{"formula": "MgGe2ZrO5", "sg": "No. 156", "case": "(0001)-plane biaxial strain: +1.5%", "xc": "r²SCAN+rVV10", "remark": "doubtful", "lattice constant c [Å]": 14.98}
{"formula": "YSc2AlN4", "sg": "No. 139", "case": "+2% uniaxial deformation along [100]", "xc": "PBEsol", "lattice constant c [Å]": 8.740, "density [g/cm³]": 4.693, "mean distance to the nearest neighbour [Å]": 2.130, "shortest distance from Sc to its first shell of neighbours [Å]": 2.180, "longest distance from Sc to its first shell of neighbours [Å]": 2.336, "mean transverse strain [%]": -0.389}